Simulation summary

Crystal  Space group  System  measured  Method  Remark  Result
Σ31 (651)[-111] symmetric tilt grain boundary in bcc Mo  -  -  -  DFT (r2SCAN)  not checked against measurements  W_sep (work of separation) 4.57 J m-2
calcium nickel nitride  P42/mmc, no. 131  -  -  hybrid DFT (HSE06)  not checked against measurements; this method has a lower state, which isn't used  ballistic conductance per unit area across the (001) plane 0.0618 ×10¹⁵ S/m²; ballistic conductance per unit area across the (100) plane 0.616 ×10¹⁵ S/m²; ballistic conductance per unit area across the (110) plane 0.751 ×10¹⁵ S/m²; ballistic conductance per unit area across the (101) plane 0.552 ×10¹⁵ S/m²; ballistic conductance per unit area across the (111) plane 0.708 ×10¹⁵ S/m²; direction-averaged specific Sharvin conductance 0.545 ×10¹⁵ S/m²
polar orthorhombic (Pca21) HfO2 with Gd on 6.25% of the cation sites and compensating vacancies on 1.56% of the O sites  -  ε_biax = 0%, (111) film, one Hf30Gd2O63 SQS, monodomain, axes: 1 long, 3 along P (P = 0 in fluorite)  -  r²SCAN+rVV10  not checked against measurements  second-order elastic constant C44 92 GPa; second-order elastic constant C55 86 GPa; second-order elastic constant C66 124 GPa
lanthanum diiodide  I4/mmm, no. 139  -  a = 3.922, c = 13.97 Å (MoSi2 type)  DFT-PBEsol  without dispersion, so weakly bound layers or chains may lie too far apart  a-axis length 3.881 Å; unit cell dimension c 14.079 Å
Si(100)-(2×1) passivated with one H per dimer atom, in which 3.4 H/nm² have been swapped for Br  -  lateral cell area of 1.18 nm²  -  HSE06//r²SCAN+rVV10  r2SCAN+rVV10 missed its lab check on level shifts  vacuum-level shift ΔE_vac from the unmodified surface, with the slab-interior potential as reference 0.70 eV
Ge(100)-2×1 with the dangling bond of every dimer atom saturated by one H  -  etch step (*Ge)GeH3 + H(g) → *Ge• + GeH4(g) (H• breaking the last Ge-Ge back bond; once the site has reacted with 2 H2), periodic slab with a lateral area of 1.28 nm²  -  r²SCAN+rVV10  not checked against measurements; may include the relief of strain in an etched pit  reaction energy from separated reactants to separated products -1.40 eV; reaction energy before product desorption (relative to isolated reactants) -1.67 eV; E_des of the gaseous product 0.26 eV
MnP-type NiSi(010) / about 5 Å of melt-quenched TaN / MnP-type NiSi(010) junction  -  3 small samples computed, value for the lowest in energy, bottom layer written first and top layer last, close-packed atomic rows parallel  -  DFT (r2SCAN)  a learned potential made the glass; the film has reacted with the leads  sum of net atomic Bader charges in the bottom NiSi per unit area -1.2 e/nm²; net sheet charge density of the TaN (Bader partitioning) 2.1 e/nm²; net Bader charge per unit area on the top NiSi -1.0 e/nm²
atomic B adlayer on Ru(10-15)  -  simulation cell of 1.35 nm² in the surface plane  -  r²SCAN+rVV10//rev-vdW-DF2  the surface itself rearranges  E_f per adsorbate at 5.9 nm⁻² (average, referenced to BH3(g) and H2(g)) -1.79 eV; E_f per adsorbate at 8.9 nm⁻² (average, referenced to BH3(g) and H2(g)) -1.78 eV; E_f per adsorbate at 11.8 nm⁻² (average, referenced to BH3(g) and H2(g)) -1.74 eV; E_f per adsorbate at 14.8 nm⁻² (average, referenced to BH3(g) and H2(g)) -1.62 eV; E_f per adsorbate at 23.6 nm⁻² (average, referenced to BH3(g) and H2(g)) -1.43 eV
CH2CCH2* → CH2C* + CH2* on Si-terminated IrSi(011) (lattice parameters b < a < c)  -  -  -  optB88-vdW//rev-vdW-DF2  not checked against measurements  Δ_rE for separately adsorbed species 0.36 eV
alpha-quartz silica  -  N replacing O neighboring Al replacing Si, charge +1, spin 1/2, about C1 symmetry, nucleus: Al with 3 O at 1.66 to 1.95 Å and 1 N at 1.92 Å, part of the defect, 1.92 Å from the atom with the most spin  -  hybrid DFT (HSE06)  -  ²⁷Al C_Q -18.0 MHz; η_Q 0.59; spin density integrated over the atom's Voronoi cell -0.001 electrons; atomic s spin population ρ_s (PAW sphere) -0.003 electrons; local p-channel spin population (PAW-sphere projection) -0.003 electrons; integrated d spin density inside the atomic PAW sphere 0.001 electrons
the reaction Al(CH3)2Cl* → Al(CH3)Cl* + CH3* on Al-terminated RuAl(100)  -  -  -  r²SCAN+rVV10//rev-vdW-DF2  this method puts whole depositions too far uphill  Δ_rE for separately adsorbed species 0.64 eV
elementary step *NH3 → *NH2 + *H on the Ni/Si-terminated (010) facet of NiSi in the cell setting with b < a < c  -  -  -  harmonic transition-state theory on rev-vdW-DF2  this method missed its lab check on barriers  log10 of the rate constant of the forward reaction in s⁻¹ at 200 °C 7.9; log10 of the rate constant of the forward reaction in s⁻¹ at 300 °C 8.7; log10 of the rate constant of the forward reaction in s⁻¹ at 400 °C 9.3; log10 k_b (s⁻¹ per site, unit coverages) at 300 °C 5.5; log10 γ at 300 °C, γ = reaction probability per gas-surface collision 0.0
4H-SiC (space group P6₃mc) with 1.56% of the C atoms replaced by P (7.6×10²⁰ cm⁻³)  -  r2SCAN cell dimensions of the dopant-free crystal, periodic neutral dopants, h site 4-fold coordinated by Si, local point group 3m, spin-orbit effects excluded  -  DFT (r2SCAN)  the same calculation in HSE06 missed its lab check; another form is close in energy, and other methods may prefer it  Fermi level with the valence band maximum set to zero 2.828 eV; m*_e,opt 0.421 m_e; bare plasma frequency ω_p 1.57 eV
WSi2  I4/mmm  interstitial Ta  -  PBEsol on r²SCAN geometries  not checked against measurements; may not be converged with the cell's size; it pushes an atom of W off its site  Ta defect formation energy (reference: elemental bulk Ta) 8.02 eV
individual Ru atom on an uncovered TiC(100) substrate  -  -  -  RPBE  the same calculation in r2SCAN+rVV10 missed its lab check on barriers  E_a for hopping along the fast-diffusion direction 0.465 eV
alpha-Al2O3  R-3c  Sb on Al's site, in its lowest form at each charge  -  DD-r²SCAN  not checked against measurements  ε(0/-) − E_v 7.99 eV; ∂(ε(0/-1) − E_VBM)/∂P 26 meV/GPa; pressure coefficient of E_C − ε(0/-1) 24 meV/GPa